Calculated properties

Within transition-state theory with Eckart tunneling on CCSD(T)//ωB97X-D3(BJ), the reaction of SiH2Cl2 with Si2H6 to form SiH3SiH2Cl and SiH3Cl in the gas phase (remark: not checked against measurements) is found to have a common logarithm of the high-pressure limiting rate coefficient in cm³ molecule⁻¹ s⁻¹ at 100 °C of -49.4, a common logarithm of the high-pressure limiting rate coefficient in cm³ molecule⁻¹ s⁻¹ at 200 °C of -42.0, a common logarithm of the high-pressure limiting rate coefficient in cm³ molecule⁻¹ s⁻¹ at 300 °C of -37.1 and a common logarithm of the high-pressure limiting rate coefficient in cm³ molecule⁻¹ s⁻¹ at 400 °C of -33.7.
An O atom (bonded to 1 In, 1 Ga and 1 Zn; 3.28 Å from the defect) at an O vacancy (charge 0; the missing O was bonded to 1 In, 1 Ga and 1 Zn; nearest metals Ga at 1.6 Å, Zn at 1.6 Å, In at 2.0 Å, In at 3.5 Å and Ga at 3.6 Å) in amorphous In-Ga-Zn-O (In:Ga:Zn = 2:1:2) was studied in HSE06 on r2SCAN geometries (remark: such values missed their lab check; a learned potential made the glass; the sign means little, as η is near 1), where its electric quadrupole coupling constant C_Q of the O-17 nucleus equals 3.98 MHz.
hydrolysis of the Al–O bond in the Al2O3 cluster model Al(OH)2(H2O)-OAl(OH)2(H2O) by H2O in aqueous solution (+3 explicit H2O, pure H2O, hydrolysis) was studied in LC-ωPBE-D3(BJ)/SMD//B3LYP-D4 (remark: this method missed its lab check; the change with temperature is unreliable; the metal has fewer neighbors than in many solids, so may react far more easily than its film; the metal may hold too few waters; ωB97M-V's barriers on metals are below measured ones; forms with a further bridge, which can be much lower, were left out), where its log10 k (Eyring, per bond, k in s⁻¹, 80 °C, pure water) equals 7.4 and its log10 k (Eyring, per bond, k in s⁻¹, 160 °C, pure water) equals 6.5.
the hcp Ru(0001) / Si-terminated fluorite CoSi2(111) junction (bottom-to-top order, 13:7 surface-cell match, maximum strain 1%, 5° twist between close-packed rows of successive crystals) was studied in r2SCAN + Landauer transport (remark: this method missed its lab check on sharp joins of pure metals; an idealized interface), where its specific resistance equals 1.64 fΩ m², its R̄ (incident from bottom Ru) equals 76.5 %, its mean R for electrons entering the interface from the upper CoSi2 equals 52.4 % and its ballistic Landauer conductance per unit area equals 0.3926 ×10¹⁵ S/m².
K on Ga's site in wurtzite GaN in P63mc (net spin 1 μB at charge -1 and 0 μB at charge -2) was studied in HISS (remark: such values missed their lab check), where its classical (Franck-Condon) emission energy for radiative electron capture at charge -1 equals 1.26 eV, its vertical photoionization energy for electron emission from charge state -2 equals 2.79 eV, its vertical emission energy for radiative hole capture at charge state -2 equals 1.27 eV and its vertical valence-band-to-defect transition energy, initial charge -1 equals 2.80 eV.
Within RPBE on rescaled rev-vdW-DF2 geometries, a single Si dopant replacing a host atom 2.2 Å under the Ta(110) surface (remark: the same calculation in rev-vdW-DF2 missed its lab check on pure metals) is found to have a ΔE_sub (Si from Si(s), Ta to Ta(s)) of -0.23 eV and a ΔE_seg (this site minus the equivalent site at 4.6 Å depth) of 0.25 eV.
Within r2SCAN+rVV10, the reaction [C7H5O2]* + Ru(tmm)(CO)3 → [C7H5O2]Ru(tmm)(CO)2* + CO (Ru(tmm)(CO)3 = tricarbonyl(trimethylenemethane)ruthenium) at a full inhibitor layer of benzoic acid (bound by PhCOOH + OH* → C7H5O2* + H2O; 0.7 per nm²) on methylated a-SiO2 (SiOCH model) with 2.8 Si-CH3 and 1.4 OH per nm² (1.45 nm² supercell) (remark: not checked against measurements; one patch of a glass that a learned potential made; the slab may have a lower form) is found to have a reaction energy from the separated reactants to the adsorbed products of 1.07 eV and a reaction energy from the separated reactants to the separated products of 1.08 eV.
The reaction tBuCOOH → C5H9O2* + H* (by C-H scission; tBuCOOH = pivalic acid) on clean Mo(110) surface (10 Pa gas pressure, 1.12 nm² cell) was studied in transition-state theory on r2SCAN+rVV10 (remark: this method missed its lab check on sticking probabilities; with estimated vibrations), where its log10 of the prefactor of the reaction from the adsorbed state in s⁻¹ at 250 °C equals 13.0 and its log10[k(250 °C)/s⁻¹] for the adsorbed precursor state reacting equals 5.4.
The point defect Hf_Mg in B1 MgO (most favourable atomic arrangement for each defect charge) was studied in DD-r2SCAN (remark: not checked against measurements), where its trace of the relaxation volume tensor for q = +2, E_F at the VBM equals 9.7 Å³, its ΔV_rel (q = +2, E_F = E_C) equals 30.5 Å³, its strain derivative of the defect formation energy, dE_f/dε, for biaxial tension in the (001) plane, q = +2, E_F at the VBM equals -154 meV/% and its dE_f/dε (uniaxial stress ∥ [110], tensile ε > 0, q = +2, E_F = E_VBM) equals -72 meV/%.
Within r2SCAN+rVV10//rev-vdW-DF2, the reaction Ru(EtCp)2(g) + 37/2 O2(g) → Ru(s) + 14 CO2(g) + 9 H2O(g) (remark: this method missed its lab check, putting depositions too far uphill) is found to have a ΔE_el for the reaction of -75.22 eV, a reaction Gibbs energy at 200 °C with all gaseous species at partial pressures of 1 bar of -76.87 eV, a reaction Gibbs energy at 300 °C with all gaseous species at partial pressures of 1 bar of -77.30 eV and a reaction Gibbs energy at 400 °C with all gaseous species at partial pressures of 1 bar of -77.75 eV.
the gas-phase dissociation InH2Me → InHMe + H was studied in PBE0-D3(BJ)//ωB97X-D3(BJ) (remark: not checked against measurements), where its dissociation energy at 0 K equals 2.90 eV.
gaseous GaH2(NEt2) (name: (diethylamido)dihydridogallium) was studied in ωB97M-V//ωB97X-D3(BJ), where its N 2p character of the orbital vacated on vertical ionization equals 69 %, its C 2p character of the orbital vacated on vertical ionization equals 10 %, its H 1s character of the orbital vacated on vertical ionization equals 9 %, its Ga 4p character of the orbital vacated on vertical ionization equals 8 % and its root-mean-square orbital radius r_rms of the electron removed by vertical ionization equals 1.6 Å.
Within r2SCAN, an O atom (bonded to 3 Ga; 3.16 Å from the defect) at an O vacancy (charge 0; the missing O was bonded to 1 In and 2 Ga; nearest metals Ga at 1.6 Å, Ga at 1.8 Å, In at 2.2 Å, Ga at 3.2 Å and Ga at 3.5 Å) in amorphous In-Ga oxide (In:Ga = 1:2) (remark: not checked against measurements; a learned potential made the glass; with the core hole its sign may differ) is found to have an O 1s BE shift (initial state only) vs. mean O BE of the defect-free film of 0.11 eV and an initial-state oxygen 1s core-electron binding energy minus that of the same atom without the defect of 0.16 eV.
the reaction SiI3CH2CHCH2* → CH2CHCH2* + SiI3* on Si-terminated PtSi(011) (axes b < a < c) was studied in r2SCAN+rVV10//rev-vdW-DF2 (remark: not checked against measurements; a pose with a barely broken bond is lower), where its ΔE_r (each adsorbed species calculated separately) equals -0.68 eV.
The point defect Ge_Cd in wurtzite CdS in No. 186 was studied in G₀W₀@r2SCAN + r2SCAN+rVV10 relaxation energies (remark: a charge may not be stable; not converged with the cell's size; not checked against measurements), where its double donor level (2+/+) above E_v equals 1.70 eV and its donor level (+/0) above E_v equals 1.63 eV.
Within r2SCAN+rVV10 + harmonic transition-state theory on rescaled rev-vdW-DF2 geometries and vibrations, inward diffusion of H at the ferromagnetic Ni(111) surface (H areal density 2.1 × 10¹⁴ cm⁻², depth 0–2.15 Å → 2.15–4.3 Å, lowest-energy subsurface site in each range, w/o tunneling) is found to have a log₁₀[k(200 °C)/s⁻¹] of 6.8, a log₁₀[k(300 °C)/s⁻¹] of 7.9 and a log₁₀[k(400 °C)/s⁻¹] of 8.7.
Within HSE06-D3(BJ)//r2SCAN+rVV10, an inhibitor layer of butanethiol (bound by BuSH → C4H9S* + H*) on bare amorphous HfO2 surface (1.19 nm² supercell) (remark: r2SCAN+rVV10 missed its lab check on layers' densities and losses; one more molecule would fit; one patch of a glass that a learned potential made) is found to have a saturation coverage, until sites run out or further molecules gain over 0.5 eV less than the first of 1.7 molecules per nm².
polar orthorhombic (Pca21) HfO2 with Lu on 12.5% of the cation sites and compensating vacancies on 3.12% of the O sites (0 GPa, one Hf28Lu4O62 quasirandom supercell, spatially uniform +P to −P switching, tetragonal pathway) was studied in r2SCAN (remark: not checked against measurements; the tetragonal structure is distorted), where its polarization reversal barrier equals 44.8 meV per formula unit, its energy difference between the reversed and initial states at fixed dopant positions equals 29.9 meV per formula unit and its spontaneous polarisation along c, taken as half the switched charge equals 42.2 μC/cm2.
Within RPBE//rev-vdW-DF2, the deposition of one formula unit of solid Ru2Si3 from the gaseous precursors 2 Ru(CO)5 + 3 SiH3N(CH3)2 with 3 CH3NCH2 + 10 CO + 6 H2 as gaseous by-products (remark: this method missed its lab check, putting depositions too far uphill) is found to have a ΔE_el for the reaction of 6.93 eV, a reaction Gibbs energy at 200 °C with all gaseous species at partial pressures of 1 bar of -2.98 eV, a reaction Gibbs energy at 300 °C with all gaseous species at partial pressures of 1 bar of -4.79 eV and a reaction Gibbs energy at 400 °C with all gaseous species at partial pressures of 1 bar of -6.60 eV.
Within HSE06, the point defect Cu_i in zinc-blende SiGe (an ordered alloy, charge 0, spin 1/2, about Td symmetry, nucleus: Ge with 4 Si at 2.40 to 2.41 Å, 4.86 Å from the atom with the most spin, mean of 4 alike) (remark: probably depends on the cell's size; the isotropic part lacks core polarization) is found to have an isotropic hyperfine coupling A_iso of the ⁷³Ge nucleus of -33.5 MHz and a uniaxial part (A∥ − A_iso)/2 of the Ge-73 hyperfine tensor of -0.84 MHz.
Tetrakis(dimethylamido)hafnium adsorbed on a full inhibitor layer of aniline (bound by aniline → aniline*; 1.8 per nm²) on bare Pt(111) (1.67 nm² cell, gas at 10 Pa) was studied in transition-state theory on optB88-vdW//r2SCAN+rVV10 (remark: not checked against measurements; with estimated vibrations), where its log10(equilibrium coverage) of the molecularly adsorbed species at 250 °C, as a fraction of sites and with reactions neglected equals -6.2.
Within r2SCAN, an O atom (bonded to 3 In and 1 Ga; 2.94 Å from the defect) at an O vacancy (charge +2; the missing O was bonded to 1 In, 1 Ga and 2 Zn; nearest metals Zn at 2.1 Å, Zn at 2.3 Å, In at 2.5 Å, Zn at 3.0 Å and Ga at 3.1 Å) in amorphous InGaZnO4 (cooled at 3 K/ps) (remark: such values missed their lab check; a learned potential made the glass; includes a lasting rearrangement of the glass) is found to have an electric quadrupole coupling constant C_Q of the O-17 nucleus of 3.33 MHz and an asymmetry parameter η of the electric field gradient tensor of 0.71.
Gd-doped monoclinic HfO2 (P21/c) with Gd on 6.25% of cation sites and charge-compensating vacancies on 1.56% of O sites (σ = 0, single SQS configuration, Hf30Gd2O63) was studied in r2SCAN+rVV10, where its monoclinic cell angle equals 99.2 degrees and its cell volume normalized per cation site equals 34.85 Å³.
Within r2SCAN, Ag diffusion by exchange with a vacancy in WC in No. 187 (substitutional on the W site, paired with V_W) (remark: this method missed its lab check) is found to have an extrinsic diffusion activation energy (fixed vacancy concentration) of 2.99 eV.